crystal, symmetry, case, functional, mean distance to the nearest neighbour [Å], shortest distance from S to its first shell of neighbours [Å], longest distance from S to its first shell of neighbours [Å]
InVS2Se2, Cm, "+2.25% uniaxial strain along [001], other dimensions held", PBE+D3(BJ), 2.439, 2.329, 2.713